PET-OMat-S (machine-learned potential) predicts that Ni₄CoFe (space group P2₁/m, monoclinic) has a shear modulus (Hill average) of 93.99 GPa, a Young's modulus (Hill average) of 239.7 GPa, a Poisson's ratio (Hill average) of 0.275, a longitudinal speed of sound in a polycrystal of 5.847 km/s, a transverse speed of sound in a polycrystal of 3.256 km/s and an elastic Debye temperature of 486.7 K.